Crystal	Space group	System	Method	Remark	Result
gaseous TiCp2Cl	-	name: chlorobis(cyclopentadienyl)titanium	binary-encounter-Bethe (BEB) theory on Hartree-Fock orbitals with an ωB97M-V threshold	not checked against measurements	electron-impact ionization rate coefficient (Maxwellian electrons, kT = 2 eV) 1.2e-15 m³/s; electron-impact ionization rate coefficient (Maxwellian electrons, kT = 3 eV) 7.6e-15 m³/s
Rh	Fm-3m	brittle cleavage along a (111) sheet of Ta solutes occupying Rh lattice sites, 4.0 Ta per nm² or 1 per 4 primitive cells of the plane, neutral cell, cut between atomic planes 2.19 Å apart	RPBE on rescaled r²SCAN geometries	not checked against measurements; may be of another magnetic state	change in the rigid work of separation per Ta atom (from the pure crystal's) 0.63 eV; peak traction (in rigid separation, estimated at r2SCAN's peak opening) 31.3 GPa; relative change in the peak traction (from the pure crystal's, estimated at r2SCAN's peak opening) 5.1 %
GaAs(110) with OH on every surface Ga and H on every surface As, one per atom	-	reaction O-H* + Ti(NMe2)4 → O-Ti(NMe2)3* + HNMe2 (first ligand exchange), 1.35 nm² cell	r²SCAN+rVV10	-	H-N distance at the transition state (a bond that the reaction forms) 1.47 Å; Ti-O distance at the transition state (a bond that the reaction forms) 2.27 Å; O-H distance at the transition state (a bond that the reaction breaks) 1.08 Å; Ti-N distance at the transition state (a bond that the reaction breaks) 2.09 Å; lower bound on the transition state's imaginary frequency 168 cm-1
In-Ga-O in the amorphous phase (In:Ga at. ratio 1:1)	-	Ga atom (bonded to 4 O; 2.34 Å from the defect) at an O vacancy (charge +2; the missing O was bonded to 3 Ga; nearest metals Ga at 2.0 Å, Ga at 2.2 Å, Ga at 2.3 Å, Ga at 3.2 Å and In at 3.5 Å)	r2SCAN	such values missed their lab check; a learned potential made the glass	quadrupole coupling C_Q of ⁷¹Ga 28.4 MHz; field-gradient asymmetry η 0.45
N dangling bond (two Si back-bonds) carrying added F in the interface region of Si$_3$N$_4$ on polar Al$_{0.25}$Ga$_{0.75}$N	-	4.6 Å into the amorphous Si3N4 from interface 2, the N face, (000-1), of Al0.25Ga0.75N against Si3N4	TASK	one site in one model; a lower structure may be missing; the passivant doesn't stay bonded at the defect; the defect moves or rebonds away from this site; a nearby site is lower; a lower state of another sort isn't counted; the same calculation in HSE06 missed its lab check	transition level above valence band of Al0.25Ga0.75N (0/-1) 1.34 eV
H$_2$O$_2$ on EtCp-precovered Mo(110) (2.3 EtCp/nm²)	-	1.75 nm² cell	rev-vdW-DF2	an adsorbed state may be short-lived	net Bader charge on the adsorbate -0.13 e; work function change on adsorption 0.15 eV; highest harmonic wavenumber of the adsorbate 3575 cm-1
zinc-blende SiGe	-	vanadium at an interstitial site, an ordered alloy, charge +1, spin 2, about Td symmetry, nucleus: Si with 4 Ge at 2.40 Å, 6.06 Å from the atom with the most spin, mean of 12 alike	PBEsol on HSE06 geometries	the ground state is unsure; not a gapped ground state in this method; the isotropic part lacks core polarization	isotropic ²⁹Si hyperfine coupling a -2.60 MHz; axial ²⁹Si hyperfine coupling b (A∥ = a + 2b) -0.19 MHz
gaseous SiH2(NEt2)2	-	name: bis(diethylamino)silane (BDEAS)	G0W0@ωB97X-D3(BJ)//ωB97X-D3(BJ)	not checked against measurements	binding energy of occupied level 18 (counted from the highest, with levels of like energy grouped) 20.8 eV; binding energy of occupied level 19 (counted from the highest, with levels of like energy grouped) 23.0 eV; binding energy of occupied level 20 (counted from the highest, with levels of like energy grouped) 24.3 eV; binding energy of occupied level 21 (counted from the highest, with levels of like energy grouped) 27.6 eV
the reaction Si2Cl6* → SiCl2SiCl3* + Cl* on Si-terminated ZrSi2(021) (axes c < a < b)	-	-	harmonic transition-state theory on rev-vdW-DF2	this method missed its lab check on barriers; DFT didn't follow the whole path	log10 of the backward rate constant in s⁻¹ (300 °C, per site at unit coverages) -4.2; log10 of the reaction probability per collision from the gas (300 °C) -2.5
the gas-phase reaction RhCl3 → RhCl2 + Cl	-	-	CCSD(T)//PBE0-D3(BJ)	not checked against measurements; a ground state's spin is unsure; the program warned about an electronic state	bond dissociation enthalpy at 298 K 201.4 kJ/mol
wurtzite ZnO with Ca on 8.33% of the cation sites	-	(0001) film at +3% biaxial strain, one quasi-random Zn44Ca4O48 cell, uniform polarization reversal through the layered hexagonal structure	r2SCAN	the same calculation in r2SCAN+rVV10 missed its lab check; real films switch at far lower fields	intrinsic coercive field from the path's steepest slope (forward) 14.0 MV/cm; intrinsic coercive field from the path's steepest slope (backward) 14.0 MV/cm
hydroxyl-covered (0001) face of alpha-Al$_2$O$_3$ bearing 15.3 bridged OH groups per square nanometre	-	Al atom (in C4H10AlO3; bonded to 2 C and O, and to 2 O of the surface) of the adsorbed product of the step O-AlEt2* + O3 → O-AlEt(CH2CH2-OOOH)* (earlier: AlEt3 monomer binds at O-H and loses Et as C2H6), coverage 0.73 per nm²	r²SCAN ΔSCF on r²SCAN+rVV10 geometries	its lab check passed, but had no case like this; the product may have lower forms	core-level Al 2p3/2 binding-energy shift (relative to the substrate's own line) -0.31 eV; initial-state part of the Al 2p3/2 shift (relative to the substrate's own line) -0.32 eV; final-state (screening) part of the Al 2p3/2 shift (relative to the substrate's own line) 0.01 eV
wurtzite AlN with 25% Dy on the cation sublattice	-	stress-free, one quasi-random Al36Dy12N48 cell, uniform polarization reversal through the layered hexagonal structure	PBEsol	the same calculation in r2SCAN+rVV10 missed its lab check; real films switch at far lower fields	intrinsic coercive field from the path's steepest slope (forward) 23.8 MV/cm; intrinsic coercive field from the path's steepest slope (backward) 21.8 MV/cm
non-crystalline AlF$_3$	-	ligand transfer F* + Hacac → acac* + HF, which hands acac to a top Al atom (originally bonded to 5 F), 1.39 nm² cell	r²SCAN+rVV10	one site of one small amorphous model; the product has a lower form	zero-point correction to the reaction energy (from the separated reactants to the separated products) -0.10 eV
(10-14) facet of MgCl$_2$	-	reaction Mg* + 2 Cl* + CH3SH(g) → Mg vacancy + MgCl(SCH3)(g) + HCl(g) at a top Mg atom (originally bonded to 5 Cl), 1.56 nm² cell	HSE06-D3(BJ)//r²SCAN+rVV10	r2SCAN+rVV10 missed its lab check on which materials etch	overall reaction energy per atom removed 4.33 eV
gaseous Hf(NMe2)3(NSi2H6)	-	name: tris(dimethylamido)(disilylamido)hafnium	ωB97M-V//ωB97X-D3(BJ)	the ion is at best metastable	Hf 5d share of the extra electron's orbital in the relaxed anion 66 %; Hf 6s share of the extra electron's orbital in the relaxed anion 19 %; root-mean-square radius of the extra electron's orbital in the relaxed anion 2.0 Å
the reaction SiH2I2* → SiH2I* + I* on Si-terminated Mo5Si3(110)	-	-	harmonic transition-state theory on RPBE//rev-vdW-DF2	the barrier may be too low, as DFT didn't follow the whole path; it probably has a faster way to split	log10 of the forward rate constant in s⁻¹ (200 °C) 8.4; log10 of the forward rate constant in s⁻¹ (300 °C) 9.2; log10 of the forward rate constant in s⁻¹ (400 °C) 9.7; log10 of the backward rate constant in s⁻¹ (300 °C, per site at unit coverages) -1.3; log10 of the reaction probability per collision from the gas (300 °C) -4.2
C	Fd-3m	F at an interstitial site, charge -1, no free-carrier scattering	HSE06 (partly with r²SCAN force constants) + T-matrix and Boltzmann transport	the same calculation in r2SCAN missed its lab check on dopants that give free carriers; may not be converged in the phonon mesh; from a small supercell, whose images affect the defect strongly; rough, as an atom is too loosely held to be harmonic	threshold defect concentration (lowering the lattice thermal conductivity at 300 K by 10%) 3.3e+18 cm⁻³; threshold defect concentration (lowering the lattice thermal conductivity at 300 K by 50%) 5.2e+19 cm⁻³
Al$_3$Zr	I4/mmm	free-standing [110] nanowire (d = 0.79 nm), D023 structure, 16 atoms per repeat, as Al12Zr4	RPBE on rescaled r²SCAN geometries	this method missed its lab check on elements' work functions; run without spin, though it may be magnetic	work function 3.85 eV
the reaction Ta(NH3)Cp(CO)4* → Ta(NH3)Cp(CO)3* + CO* on N-terminated ε-TaN(10-11)	-	-	RPBE//rev-vdW-DF2	this method puts whole depositions too far uphill	reaction energy (each species adsorbed separately) -0.99 eV
amorphous mixed oxide of indium, gallium and zinc in the atomic proportions 2:3:1	-	O atom (bonded to 1 In, 1 Ga and 1 Zn at 1.83 to 2.10 Å), defect-free, quenched sample 5	r²SCAN with semicore states	such values missed their lab check; a learned potential made the glass	quadrupole coupling C_Q of ¹⁷O 4.68 MHz
MoCl$_4$(a) → MoCl$_3$(a) + Cl(a) on Si-terminated t-MoSi$_2$(112) predosed to a coverage of 5.6 I atoms/nm²	-	1.24 nm² cell	optB88-vdW//rev-vdW-DF2	the same calculation in rev-vdW-DF2 missed its lab check on clean surfaces' barriers; the surface itself rearranges; the layer rearranges into a higher form than its reference, and a lower one may exist; the barrier may be too high, as the path starts above the reactants' lowest state; the saddle has no imaginary mode on a rigid slab; the search may have missed a lower arrangement of the layer	activation barrier from the adsorbed reactant 0.80 eV
beta-Si$_3$N$_4$	-	Hf–Ge complex (Hf$_{Si}$–Ge$_{Si}$), charge -1, spin 1/2, about C1 symmetry, nucleus: Hf with 5 N at 2.00 to 2.66 Å, part of the defect and with the most spin	r²SCAN on HSE06 geometries	hardly checked against measurements for such a metal; this charge is never the stable one; the orbital term is left out, and may be large; the isotropic part lacks core polarization	isotropic ¹⁷⁷Hf hyperfine coupling a 38.0 MHz; axial ¹⁷⁷Hf hyperfine coupling b (A∥ = a + 2b) 14.4 MHz
quartz (SiO$_2$)	P3$_2$21	Li–C complex (Li$_{i}$–C$_{O}$), net spin 1 μB at charge 0 and 0 μB at charge -1	DD-r²SCAN	such values missed their lab check	relaxation energy (charge 0, from the geometry of charge -1) 1.27 eV; Huang Rhys factor (charge 0, from the geometry of charge -1) 25; effective phonon energy (charge 0, along the 0/-1 configuration coordinate) 43 meV; relaxation energy (charge -1, from the geometry of charge 0) 1.29 eV; Huang Rhys factor (charge -1, from the geometry of charge 0) 23; effective phonon energy (charge -1, along the 0/-1 configuration coordinate) 46 meV